Simulation summary

α-cristobalite SiO₂(101) slab with 4.9 single Si–OH groups per square nanometer of surface, reaction O-Zr(NEtMe)(OH)2* + H2O → O-Zr(OH)3* + HNEtMe (co-reactant's ligand exchange; following O-H* + Zr(NEtMe)4 → O-Zr(NEtMe)3* + HNEtMe and then O-Zr(NEtMe)3* + H2O → O-Zr(NEtMe)2(OH)* + HNEtMe and then O-Zr(NEtMe)2(OH)* + H2O → O-Zr(NEtMe)(OH)2* + HNEtMe; the grafted Zr is bonded to one O and one OH of the surface), computational cell spanning 1.63 nm^2
functional: RPBE//r²SCAN+rVV10
remark: not checked against measurements
adsorption energy prior to reaction (negative values indicate binding): -0.08 eV
ΔE_rxn (separated reactants → separated products): -0.73 eV
ΔE_rxn from separated reactants to products still adsorbed on the surface: -0.75 eV
gaseous product desorption energy: 0.02 eV